Relaxed structures from a DFT study of these cases, among others:
- the reaction HF(g) → HF(surface, split or whole) on fluorinated anatase TiO2(101), with 5.2 terminal F and 5.2 bridging F per nm², after adsorbing 0.9 HF per nm²
- the removal of one surface atom as TiF4(g) on fluorinated anatase TiO2(101), with 5.2 terminal F and 5.2 bridging F per nm², after adsorbing 0.9 HF per nm²
- the reaction HF(g) → HF(surface, split or whole) on fluorinated anatase TiO2(101), with 5.2 terminal F and 5.2 bridging F per nm², after adsorbing 1.7 HF per nm²
- the removal of one surface atom as TiF4(g) on fluorinated anatase TiO2(101), with 5.2 terminal F and 5.2 bridging F per nm², after adsorbing 1.7 HF per nm²
- the removal of one surface atom as H2O(g) on fluorinated anatase TiO2(101), with 5.2 terminal F and 5.2 bridging F per nm², after adsorbing 1.7 HF per nm²
- the reaction HF(g) → HF(surface, split or whole) on fluorinated anatase TiO2(101), with 5.2 terminal F and 5.2 bridging F per nm², after adsorbing 3.4 HF per nm²
- the removal of one surface atom as TiF4(g) on fluorinated anatase TiO2(101), with 5.2 terminal F and 5.2 bridging F per nm², after adsorbing 3.4 HF per nm²
- the removal of one surface atom as H2O(g) on fluorinated anatase TiO2(101), with 5.2 terminal F and 5.2 bridging F per nm², after adsorbing 3.4 HF per nm²

They can include metastable forms and reference structures, such as a clean host or a free molecule. Learned potentials proposed many of the starting structures, and made any amorphous part.

The starting surface (F24O84Ti48), relaxed in r2SCAN+rVV10 with the first 42 atoms held:
156
Lattice="11.3252 0 0 0 10.2475 0 0 0 35" pbc="T T F"
F 3.767 3.546 2.002
F 7.538 3.544 2.002
F 11.314 3.545 2
F 1.879 8.669 2.002
F 5.65 8.667 2.001
F 9.429 8.669 2.001
F 3.764 1.224 3.089
F 7.542 1.224 3.089
F 11.317 1.224 3.089
F 1.877 6.347 3.089
F 5.652 6.347 3.089
F 9.429 6.348 3.089
Ti 3.766 3.128 3.697
Ti 7.542 3.128 3.697
Ti 11.317 3.127 3.695
Ti 1.878 8.25 3.698
Ti 5.652 8.25 3.696
Ti 9.428 8.251 3.696
O 1.878 3.411 3.979
O 5.653 3.412 3.981
O 9.428 3.411 3.98
O 3.765 8.535 3.982
O 7.541 8.535 3.98
O 11.316 8.536 3.98
O 3.765 4.921 4.495
O 7.541 4.921 4.493
O 11.316 4.92 4.493
O 1.878 10.044 4.495
O 5.653 10.044 4.493
O 9.428 10.045 4.494
Ti 3.766 0.142 4.724
Ti 7.541 0.141 4.724
Ti 11.317 0.142 4.724
Ti 1.879 5.265 4.725
Ti 5.654 5.265 4.725
Ti 9.43 5.266 4.725
O 3.767 1.957 5.402
O 7.542 1.957 5.403
O 11.316 1.958 5.403
O 1.879 7.081 5.402
O 5.655 7.081 5.403
O 9.43 7.081 5.403
O 1.877 4.926 6.568
O 5.654 4.926 6.568
O 9.428 4.925 6.568
O 3.766 10.05 6.567
O 7.541 10.049 6.567
O 11.316 10.05 6.568
Ti 3.766 1.679 7.264
Ti 7.541 1.678 7.264
Ti 11.316 1.678 7.263
Ti 1.878 6.802 7.265
Ti 5.654 6.803 7.265
Ti 9.428 6.803 7.265
O 1.878 2.027 7.464
O 5.654 2.027 7.464
O 9.429 2.027 7.464
O 3.766 7.151 7.464
O 7.541 7.15 7.464
O 11.316 7.151 7.464
O 3.766 3.505 8.03
O 7.542 3.504 8.03
O 11.316 3.504 8.031
O 1.878 8.629 8.03
O 5.654 8.628 8.031
O 9.428 8.628 8.03
Ti 1.879 3.855 8.223
Ti 5.654 3.856 8.223
Ti 9.429 3.856 8.222
Ti 3.766 8.98 8.221
Ti 7.541 8.98 8.223
Ti 11.316 8.979 8.223
O 3.766 0.592 8.905
O 7.541 0.591 8.905
O 11.316 0.591 8.906
O 1.879 5.715 8.906
O 5.654 5.715 8.906
O 9.429 5.715 8.906
O 1.879 3.559 10.096
O 5.653 3.56 10.096
O 9.428 3.561 10.097
O 3.766 8.684 10.096
O 7.541 8.684 10.096
O 11.316 8.684 10.097
Ti 3.766 0.293 10.773
Ti 7.54 0.293 10.774
Ti 11.315 0.294 10.774
Ti 1.877 5.418 10.774
Ti 5.652 5.417 10.774
Ti 9.427 5.417 10.774
O 1.879 0.648 10.97
O 5.654 0.647 10.97
O 9.428 0.648 10.97
O 3.766 5.771 10.971
O 7.541 5.771 10.971
O 11.317 5.771 10.97
O 3.766 2.121 11.545
O 7.541 2.121 11.544
O 11.316 2.121 11.543
O 1.879 7.245 11.544
O 5.654 7.245 11.544
O 9.429 7.245 11.544
Ti 1.881 2.464 11.75
Ti 9.43 2.465 11.75
Ti 7.542 7.588 11.75
Ti 5.654 2.465 11.751
Ti 3.768 7.589 11.75
Ti 11.318 7.589 11.75
O 1.879 4.353 12.428
O 5.655 4.354 12.428
O 9.429 4.354 12.429
O 3.767 9.477 12.429
O 7.54 9.478 12.429
O 11.317 9.477 12.429
O 1.879 2.2 13.612
O 5.654 2.2 13.612
O 9.429 2.2 13.612
O 3.767 7.324 13.611
O 7.541 7.324 13.612
O 11.317 7.324 13.611
Ti 1.879 4.044 14.261
Ti 5.654 4.046 14.261
Ti 9.429 4.045 14.261
Ti 3.766 9.169 14.261
Ti 7.541 9.169 14.261
Ti 11.316 9.169 14.261
O 3.766 4.384 14.504
O 7.542 4.384 14.505
O 11.316 4.383 14.505
O 1.879 9.507 14.505
O 5.653 9.508 14.505
O 9.428 9.508 14.504
O 3.766 0.758 15.037
O 7.541 0.759 15.037
O 11.316 0.758 15.036
O 1.878 5.882 15.037
O 5.654 5.883 15.035
O 9.429 5.883 15.037
Ti 1.876 1.046 15.328
Ti 5.652 1.046 15.329
Ti 9.426 1.046 15.328
Ti 3.766 6.169 15.328
Ti 7.542 6.17 15.328
Ti 11.317 6.169 15.328
F 1.879 2.951 15.908
F 5.654 2.951 15.908
F 9.429 2.951 15.908
F 3.766 8.074 15.908
F 7.541 8.075 15.908
F 11.316 8.076 15.907
F 1.878 0.626 17.022
F 5.653 0.627 17.023
F 9.429 0.626 17.021
F 3.767 5.749 17.022
F 7.541 5.75 17.022
F 11.317 5.751 17.022

The surface at one coverage (F25HO84Ti48), relaxed in r2SCAN+rVV10 with the first 42 atoms held:
158
Lattice="11.3252 0 0 0 10.2475 0 0 0 35" pbc="T T F"
F 3.767 3.546 2.002
F 7.538 3.544 2.002
F 11.314 3.545 2
F 1.879 8.669 2.002
F 5.65 8.667 2.001
F 9.429 8.669 2.001
F 3.764 1.224 3.089
F 7.542 1.224 3.089
F 11.317 1.224 3.089
F 1.877 6.347 3.089
F 5.652 6.347 3.089
F 9.429 6.348 3.089
Ti 3.766 3.128 3.697
Ti 7.542 3.128 3.697
Ti 11.317 3.127 3.695
Ti 1.878 8.25 3.698
Ti 5.652 8.25 3.696
Ti 9.428 8.251 3.696
O 1.878 3.411 3.979
O 5.653 3.412 3.981
O 9.428 3.411 3.98
O 3.765 8.535 3.982
O 7.541 8.535 3.98
O 11.316 8.536 3.98
O 3.765 4.921 4.495
O 7.541 4.921 4.493
O 11.316 4.92 4.493
O 1.878 10.044 4.495
O 5.653 10.044 4.493
O 9.428 10.045 4.494
Ti 3.766 0.142 4.724
Ti 7.541 0.141 4.724
Ti 11.317 0.142 4.724
Ti 1.879 5.265 4.725
Ti 5.654 5.265 4.725
Ti 9.43 5.266 4.725
O 3.767 1.957 5.402
O 7.542 1.957 5.403
O 11.316 1.958 5.403
O 1.879 7.081 5.402
O 5.655 7.081 5.403
O 9.43 7.081 5.403
O 1.877 4.926 6.568
O 5.654 4.926 6.568
O 9.429 4.926 6.568
O 3.766 10.05 6.568
O 7.541 10.049 6.567
O 11.316 10.05 6.568
Ti 3.766 1.678 7.264
Ti 7.541 1.679 7.264
Ti 11.316 1.679 7.264
Ti 1.879 6.802 7.265
Ti 5.653 6.803 7.264
Ti 9.429 6.803 7.265
O 1.878 2.027 7.464
O 5.653 2.027 7.464
O 9.429 2.027 7.465
O 3.766 7.151 7.464
O 7.541 7.151 7.464
O 11.317 7.151 7.464
O 3.766 3.504 8.03
O 7.541 3.504 8.03
O 11.316 3.504 8.031
O 1.879 8.628 8.032
O 5.654 8.628 8.031
O 9.429 8.628 8.029
Ti 1.879 3.854 8.224
Ti 5.653 3.855 8.222
Ti 9.429 3.856 8.221
Ti 3.766 8.98 8.225
Ti 7.541 8.979 8.221
Ti 11.317 8.98 8.221
O 3.764 0.592 8.906
O 7.541 0.591 8.904
O 11.317 0.59 8.907
O 1.88 5.713 8.905
O 5.653 5.715 8.905
O 9.43 5.715 8.905
O 1.878 3.559 10.097
O 5.653 3.561 10.095
O 9.429 3.561 10.096
O 3.767 8.686 10.098
O 7.543 8.683 10.094
O 11.314 8.682 10.097
Ti 3.765 0.291 10.775
Ti 7.54 0.294 10.773
Ti 11.317 0.293 10.776
Ti 1.88 5.415 10.773
Ti 5.653 5.419 10.773
Ti 9.429 5.419 10.774
O 1.878 0.647 10.973
O 5.652 0.648 10.969
O 9.429 0.647 10.972
O 3.766 5.769 10.973
O 7.542 5.775 10.967
O 11.317 5.771 10.969
O 3.765 2.122 11.544
O 7.541 2.121 11.543
O 11.316 2.12 11.547
O 1.878 7.246 11.534
O 5.653 7.245 11.548
O 9.431 7.244 11.55
Ti 5.652 2.465 11.749
Ti 9.428 2.466 11.747
Ti 7.541 7.59 11.747
Ti 11.32 7.59 11.744
Ti 1.879 2.464 11.755
Ti 3.764 7.587 11.758
O 1.875 4.354 12.431
O 5.658 4.354 12.425
O 9.427 4.356 12.427
O 3.763 9.478 12.434
O 7.536 9.478 12.423
O 11.322 9.473 12.43
O 1.882 2.2 13.616
O 5.65 2.203 13.61
O 9.427 2.204 13.61
O 0.015 7.316 13.614
O 3.747 7.321 13.611
O 7.543 7.329 13.61
Ti 1.887 4.044 14.264
Ti 9.423 4.047 14.259
Ti 5.649 4.051 14.258
Ti 3.768 9.157 14.264
Ti 7.539 9.175 14.257
Ti 11.317 9.179 14.267
O 3.764 4.389 14.496
O 7.54 4.385 14.505
O 11.316 4.396 14.501
O 1.881 9.488 14.536
O 5.654 9.519 14.492
O 9.424 9.525 14.481
O 3.763 0.755 15.045
O 7.54 0.765 15.039
O 11.32 0.757 15.03
O 5.652 5.887 15.024
O 9.426 5.884 15.032
O 1.883 5.878 15.065
Ti 1.884 1.041 15.341
Ti 9.425 1.05 15.321
Ti 5.651 1.051 15.326
Ti 7.529 6.176 15.322
Ti 11.307 6.181 15.289
Ti 3.758 6.167 15.368
F 1.876 2.954 15.91
F 5.647 2.957 15.905
F 9.436 2.954 15.906
F 3.855 8.055 15.911
F 7.542 8.083 15.902
F 11.219 8.086 15.892
F 1.868 0.648 17.037
F 5.658 0.633 17.02
F 9.434 0.625 17.014
F 3.835 5.642 17.025
F 7.538 5.761 17.017
F 11.313 5.803 17.026
F 1.895 7.559 17.77
H 1.204 6.967 17.953

The surface at one coverage (F26H2O84Ti48), relaxed in r2SCAN+rVV10 with the first 42 atoms held:
160
Lattice="11.3252 0 0 0 10.2475 0 0 0 35" pbc="T T F"
F 3.767 3.546 2.002
F 7.538 3.544 2.002
F 11.314 3.545 2
F 1.879 8.669 2.002
F 5.65 8.667 2.001
F 9.429 8.669 2.001
F 3.764 1.224 3.089
F 7.542 1.224 3.089
F 11.317 1.224 3.089
F 1.877 6.347 3.089
F 5.652 6.347 3.089
F 9.429 6.348 3.089
Ti 3.766 3.128 3.697
Ti 7.542 3.128 3.697
Ti 11.317 3.127 3.695
Ti 1.878 8.25 3.698
Ti 5.652 8.25 3.696
Ti 9.428 8.251 3.696
O 1.878 3.411 3.979
O 5.653 3.412 3.981
O 9.428 3.411 3.98
O 3.765 8.535 3.982
O 7.541 8.535 3.98
O 11.316 8.536 3.98
O 3.765 4.921 4.495
O 7.541 4.921 4.493
O 11.316 4.92 4.493
O 1.878 10.044 4.495
O 5.653 10.044 4.493
O 9.428 10.045 4.494
Ti 3.766 0.142 4.724
Ti 7.541 0.141 4.724
Ti 11.317 0.142 4.724
Ti 1.879 5.265 4.725
Ti 5.654 5.265 4.725
Ti 9.43 5.266 4.725
O 3.767 1.957 5.402
O 7.542 1.957 5.403
O 11.316 1.958 5.403
O 1.879 7.081 5.402
O 5.655 7.081 5.403
O 9.43 7.081 5.403
O 1.877 4.924 6.567
O 5.653 4.926 6.561
O 9.43 4.924 6.566
O 3.767 10.048 6.569
O 7.539 10.047 6.568
O 11.317 10.05 6.57
Ti 3.766 1.679 7.271
Ti 7.539 1.68 7.27
Ti 11.318 1.671 7.264
Ti 1.88 6.801 7.266
Ti 5.653 6.805 7.266
Ti 9.428 6.805 7.264
O 1.877 2.022 7.464
O 5.653 2.021 7.466
O 9.431 2.022 7.462
O 3.764 7.156 7.463
O 7.543 7.156 7.464
O 11.316 7.154 7.463
O 3.763 3.503 8.024
O 7.543 3.504 8.019
O 11.316 3.501 8.03
O 1.88 8.628 8.036
O 5.653 8.632 8.036
O 9.428 8.628 8.035
Ti 1.876 3.854 8.22
Ti 5.653 3.859 8.216
Ti 9.431 3.85 8.212
Ti 3.765 8.992 8.213
Ti 7.542 8.992 8.212
Ti 11.317 8.977 8.231
O 3.754 0.588 8.915
O 7.551 0.592 8.911
O 11.316 0.589 8.918
O 1.87 5.706 8.903
O 5.652 5.719 8.89
O 9.438 5.705 8.899
O 9.426 3.546 10.094
O 1.878 3.55 10.099
O 5.657 3.564 10.074
O 3.769 8.682 10.102
O 7.539 8.688 10.097
O 11.319 8.677 10.098
Ti 3.772 0.292 10.803
Ti 7.531 0.299 10.798
Ti 11.317 0.266 10.782
Ti 1.878 5.404 10.774
Ti 5.652 5.413 10.769
Ti 9.431 5.414 10.764
O 3.763 5.779 10.938
O 7.542 5.777 10.942
O 1.874 0.629 10.999
O 5.652 0.644 10.96
O 9.431 0.635 10.995
O 11.318 5.744 10.972
O 3.759 2.118 11.54
O 7.547 2.121 11.548
O 11.316 2.115 11.545
O 1.871 7.244 11.505
O 9.438 7.245 11.496
O 5.652 7.242 11.571
Ti 9.437 2.461 11.734
Ti 3.761 7.599 11.702
Ti 7.544 7.601 11.698
Ti 1.872 2.459 11.751
Ti 5.65 2.481 11.753
Ti 11.318 7.559 11.768
O 1.877 4.345 12.445
O 9.445 4.348 12.425
O 5.637 4.372 12.387
O 11.308 9.432 12.444
O 7.517 9.468 12.444
O 3.782 9.455 12.457
O 7.664 7.244 13.549
O 1.87 2.175 13.62
O 5.651 2.238 13.581
O 9.45 2.192 13.633
O 3.638 7.21 13.568
O 11.322 7.243 13.621
Ti 5.653 3.907 14.215
Ti 9.428 4.034 14.25
Ti 1.885 4 14.277
Ti 11.312 9.112 14.276
Ti 3.707 9.259 14.332
Ti 7.579 9.267 14.316
O 7.538 4.388 14.394
F 5.645 9.027 14.433
O 3.772 4.362 14.458
O 11.32 4.354 14.518
O 1.851 9.386 14.53
O 9.441 9.406 14.531
O 5.654 5.971 14.849
O 3.703 0.643 15.024
O 7.585 0.662 14.993
O 11.309 0.683 15.007
O 9.415 5.815 15.134
Ti 3.811 6.209 15.073
Ti 7.517 6.211 15.056
O 1.902 5.797 15.188
Ti 1.894 0.998 15.33
Ti 9.398 1.01 15.277
Ti 0.006 6.115 15.374
F 1.895 2.9 15.925
F 9.299 2.967 15.939
F 3.76 7.985 15.913
F 7.543 8.009 15.887
F 11.308 8.007 15.936
F 5.699 3.494 16.134
F 7.181 5.555 16.924
F 1.834 0.576 17.029
F 9.393 0.706 17.021
F 4.317 5.514 17.035
F 11.279 5.676 17.073
H 8.161 3.359 17.508
Ti 5.735 4.553 17.833
O 7.445 3.345 18.168
H 7.279 2.418 18.382
F 4.88 3.246 18.619
F 5.932 5.599 19.211

The surface at one coverage (F28H4O84Ti48), relaxed in r2SCAN+rVV10 with the first 42 atoms held:
164
Lattice="11.3252 0 0 0 10.2475 0 0 0 35" pbc="T T F"
F 3.767 3.546 2.002
F 7.538 3.544 2.002
F 11.314 3.545 2
F 1.879 8.669 2.002
F 5.65 8.667 2.001
F 9.429 8.669 2.001
F 3.764 1.224 3.089
F 7.542 1.224 3.089
F 11.317 1.224 3.089
F 1.877 6.347 3.089
F 5.652 6.347 3.089
F 9.429 6.348 3.089
Ti 3.766 3.128 3.697
Ti 7.542 3.128 3.697
Ti 11.317 3.127 3.695
Ti 1.878 8.25 3.698
Ti 5.652 8.25 3.696
Ti 9.428 8.251 3.696
O 1.878 3.411 3.979
O 5.653 3.412 3.981
O 9.428 3.411 3.98
O 3.765 8.535 3.982
O 7.541 8.535 3.98
O 11.316 8.536 3.98
O 3.765 4.921 4.495
O 7.541 4.921 4.493
O 11.316 4.92 4.493
O 1.878 10.044 4.495
O 5.653 10.044 4.493
O 9.428 10.045 4.494
Ti 3.766 0.142 4.724
Ti 7.541 0.141 4.724
Ti 11.317 0.142 4.724
Ti 1.879 5.265 4.725
Ti 5.654 5.265 4.725
Ti 9.43 5.266 4.725
O 3.767 1.957 5.402
O 7.542 1.957 5.403
O 11.316 1.958 5.403
O 1.879 7.081 5.402
O 5.655 7.081 5.403
O 9.43 7.081 5.403
O 1.877 4.926 6.569
O 5.654 4.926 6.564
O 9.429 4.926 6.568
O 3.769 10.049 6.569
O 7.538 10.048 6.569
O 11.316 10.05 6.568
Ti 3.772 1.684 7.265
Ti 7.535 1.684 7.265
Ti 11.316 1.684 7.263
Ti 1.881 6.799 7.264
Ti 5.654 6.796 7.272
Ti 9.427 6.799 7.264
O 1.879 2.028 7.463
O 5.654 2.026 7.465
O 9.428 2.028 7.463
O 3.764 7.155 7.463
O 7.543 7.154 7.463
O 11.316 7.152 7.463
O 3.766 3.506 8.029
O 7.542 3.506 8.029
O 11.316 3.505 8.03
O 1.879 8.628 8.031
O 5.654 8.629 8.039
O 9.428 8.628 8.032
Ti 1.88 3.85 8.225
Ti 5.654 3.871 8.231
Ti 9.427 3.85 8.225
Ti 3.766 8.983 8.216
Ti 7.542 8.983 8.216
Ti 11.316 8.979 8.213
O 3.76 0.592 8.906
O 7.547 0.592 8.906
O 11.316 0.595 8.906
O 1.879 5.711 8.907
O 5.654 5.719 8.9
O 9.429 5.711 8.907
O 1.877 3.553 10.1
O 5.654 3.569 10.086
O 9.431 3.553 10.1
O 3.766 8.688 10.104
O 7.542 8.687 10.104
O 11.316 8.684 10.088
Ti 3.782 0.309 10.773
Ti 7.526 0.309 10.773
Ti 11.317 0.303 10.767
Ti 1.879 5.405 10.77
Ti 5.654 5.392 10.805
Ti 9.429 5.405 10.77
O 1.88 0.644 10.983
O 9.428 0.644 10.983
O 5.654 0.65 10.955
O 3.764 5.78 10.963
O 7.544 5.78 10.962
O 11.316 5.763 10.965
O 3.765 2.127 11.538
O 7.543 2.127 11.538
O 1.875 7.245 11.528
O 9.432 7.245 11.528
O 11.316 2.114 11.57
O 5.654 7.245 11.572
Ti 3.767 7.589 11.721
Ti 7.54 7.589 11.721
Ti 11.316 7.582 11.716
Ti 1.885 2.452 11.769
Ti 5.654 2.492 11.786
Ti 9.423 2.452 11.769
O 1.872 4.346 12.433
O 9.436 4.346 12.433
O 5.654 4.376 12.416
O 3.797 9.49 12.446
O 7.51 9.49 12.446
O 11.316 9.468 12.413
O 1.916 2.185 13.635
O 5.654 2.233 13.595
O 9.391 2.184 13.635
O 3.7 7.32 13.607
O 7.608 7.319 13.607
O 11.316 7.317 13.602
Ti 11.316 9.134 14.224
Ti 5.654 3.897 14.303
Ti 1.885 4.047 14.261
Ti 9.423 4.047 14.261
Ti 3.692 9.145 14.25
Ti 7.615 9.145 14.25
O 1.867 9.532 14.449
O 9.441 9.532 14.449
O 3.767 4.383 14.485
O 7.541 4.383 14.485
O 11.317 4.378 14.494
F 5.654 9.212 14.464
O 11.316 0.746 15.049
O 5.654 5.954 14.991
O 1.879 5.861 15.057
O 9.428 5.861 15.057
O 3.737 0.635 15.19
O 7.571 0.635 15.19
Ti 3.802 6.16 15.274
Ti 7.507 6.16 15.274
Ti 11.317 6.151 15.332
Ti 1.836 1.071 15.389
Ti 9.472 1.071 15.389
H 4.425 0.811 15.88
H 6.882 0.811 15.88
F 1.819 2.942 15.927
F 9.489 2.943 15.927
F 3.729 8.059 15.904
F 7.579 8.059 15.904
F 11.317 8.072 15.893
F 5.654 3.294 16.059
F 5.654 0.839 16.927
F 3.838 5.736 17.014
F 7.47 5.736 17.014
F 11.316 5.745 17.03
F 1.778 0.605 17.067
F 9.53 0.606 17.067
F 3.897 2.631 17.786
F 7.412 2.631 17.785
Ti 5.654 2.364 18.052
H 4.874 4.846 18.228
H 6.434 4.846 18.228
O 5.654 4.374 18.572
F 5.655 1.626 19.626

The surface at one coverage (F30H6O84Ti48), relaxed in r2SCAN+rVV10 with the first 42 atoms held:
168
Lattice="11.3252 0 0 0 10.2475 0 0 0 35" pbc="T T F"
F 3.767 3.546 2.002
F 7.538 3.544 2.002
F 11.314 3.545 2
F 1.879 8.669 2.002
F 5.65 8.667 2.001
F 9.429 8.669 2.001
F 3.764 1.224 3.089
F 7.542 1.224 3.089
F 11.317 1.224 3.089
F 1.877 6.347 3.089
F 5.652 6.347 3.089
F 9.429 6.348 3.089
Ti 3.766 3.128 3.697
Ti 7.542 3.128 3.697
Ti 11.317 3.127 3.695
Ti 1.878 8.25 3.698
Ti 5.652 8.25 3.696
Ti 9.428 8.251 3.696
O 1.878 3.411 3.979
O 5.653 3.412 3.981
O 9.428 3.411 3.98
O 3.765 8.535 3.982
O 7.541 8.535 3.98
O 11.316 8.536 3.98
O 3.765 4.921 4.495
O 7.541 4.921 4.493
O 11.316 4.92 4.493
O 1.878 10.044 4.495
O 5.653 10.044 4.493
O 9.428 10.045 4.494
Ti 3.766 0.142 4.724
Ti 7.541 0.141 4.724
Ti 11.317 0.142 4.724
Ti 1.879 5.265 4.725
Ti 5.654 5.265 4.725
Ti 9.43 5.266 4.725
O 3.767 1.957 5.402
O 7.542 1.957 5.403
O 11.316 1.958 5.403
O 1.879 7.081 5.402
O 5.655 7.081 5.403
O 9.43 7.081 5.403
O 1.885 4.926 6.569
O 5.661 4.926 6.569
O 9.436 4.926 6.569
O 7.548 10.05 6.568
O 3.774 10.05 6.568
O 11.324 10.05 6.568
Ti 3.766 1.683 7.261
Ti 7.54 1.683 7.261
Ti 11.316 1.683 7.261
Ti 1.878 6.807 7.262
Ti 5.653 6.807 7.261
Ti 9.428 6.807 7.262
O 1.876 2.035 7.464
O 5.651 2.035 7.464
O 9.426 2.035 7.464
O 3.764 7.159 7.463
O 7.539 7.159 7.464
O 11.314 7.159 7.464
O 3.768 3.506 8.041
O 7.543 3.506 8.041
O 11.318 3.506 8.042
O 1.88 8.629 8.041
O 5.655 8.629 8.042
O 9.43 8.629 8.041
Ti 1.88 3.858 8.233
Ti 5.655 3.858 8.233
Ti 9.43 3.858 8.233
Ti 3.768 8.983 8.233
Ti 7.543 8.982 8.233
Ti 11.318 8.983 8.233
O 3.736 0.598 8.897
O 7.511 0.597 8.897
O 11.287 0.598 8.897
O 1.849 5.721 8.897
O 5.624 5.721 8.897
O 9.399 5.721 8.897
O 1.906 3.582 10.114
O 5.681 3.582 10.114
O 9.456 3.582 10.114
O 0.019 8.705 10.114
O 3.794 8.706 10.114
O 7.569 8.705 10.114
Ti 3.727 0.322 10.761
Ti 7.502 0.322 10.761
Ti 11.277 0.322 10.761
Ti 1.839 5.446 10.761
Ti 5.614 5.445 10.761
Ti 9.389 5.445 10.761
O 1.849 0.676 10.933
O 5.624 0.676 10.933
O 9.399 0.676 10.933
O 3.736 5.8 10.933
O 7.511 5.8 10.933
O 11.286 5.8 10.933
O 3.748 2.135 11.551
O 7.523 2.135 11.551
O 11.298 2.135 11.551
O 1.86 7.259 11.551
O 5.635 7.259 11.551
O 9.41 7.259 11.551
Ti 1.866 2.472 11.773
Ti 5.641 2.472 11.773
Ti 9.416 2.472 11.773
Ti 3.754 7.596 11.773
Ti 7.529 7.596 11.773
Ti 11.304 7.596 11.773
O 1.774 4.341 12.428
O 5.55 4.341 12.428
O 9.325 4.341 12.428
O 3.662 9.465 12.428
O 7.437 9.465 12.428
O 11.212 9.465 12.428
H 1.306 4.543 13.257
H 5.082 4.543 13.257
H 8.857 4.543 13.257
H 3.194 9.667 13.257
H 6.969 9.667 13.257
H 10.744 9.667 13.257
O 1.91 1.938 13.561
O 5.685 1.938 13.561
O 9.46 1.938 13.561
O 0.022 7.062 13.561
O 3.797 7.062 13.561
O 7.573 7.062 13.561
F 0.164 4.689 14.709
F 3.939 4.689 14.709
F 7.714 4.689 14.709
F 2.051 9.813 14.709
F 5.826 9.813 14.709
F 9.601 9.813 14.709
Ti 1.952 1.498 15.253
Ti 5.728 1.498 15.253
Ti 9.503 1.498 15.253
Ti 0.065 6.622 15.253
Ti 3.84 6.622 15.253
Ti 7.615 6.622 15.253
O 0.07 1.767 15.614
O 3.845 1.767 15.614
O 7.62 1.767 15.614
O 1.958 6.891 15.614
O 5.733 6.891 15.614
O 9.508 6.891 15.614
O 1.969 3.279 16.144
O 5.744 3.28 16.144
O 9.519 3.28 16.144
O 0.082 8.403 16.144
O 3.857 8.403 16.144
O 7.632 8.403 16.144
Ti 0.079 3.529 16.495
Ti 3.854 3.529 16.495
Ti 7.63 3.529 16.495
Ti 1.967 8.653 16.494
Ti 5.742 8.653 16.494
Ti 9.517 8.653 16.495
F 1.923 0.28 16.952
F 5.698 0.28 16.952
F 9.473 0.28 16.952
F 0.036 5.403 16.952
F 3.811 5.403 16.952
F 7.586 5.403 16.952
F 0.095 3.059 18.166
F 3.871 3.059 18.166
F 7.646 3.059 18.166
F 1.983 8.183 18.166
F 5.758 8.183 18.166
F 9.533 8.183 18.166
